Simulation summary

* isolated Cu adatom on one Ru layer pseudomorphic with W(110): DFT (PBEsol) (remark: not checked against measurements; the clean slab's structure differs between functionals; the added element's arrangement is assumed) barrier for replacement of a surface-layer atom by the adatom (exchange process) 1.013 eV
* single Co adatom on a pseudomorphic Co monolayer on Ru(0001): RPBE (remark: not checked against measurements; it's partly embedded in the top layer; the program warned about an electronic state; the added element's arrangement is assumed) barrier for replacement of a surface-layer atom by the adatom (exchange process) 0.618 eV
* isolated Ru adatom on one Zn layer pseudomorphic with Cu(100): r2SCAN+rVV10 (remark: not checked against measurements; a lower site may have been missed; the adatom is metastable, as it's lower once it enters or rearranges the surface; the adatom is partly embedded, or the surface buckles under it; probably depends on the cell's size; functionals disagree on its spin; the added element's arrangement is assumed) barrier for replacement of a surface-layer atom by the adatom (exchange process) 0.599 eV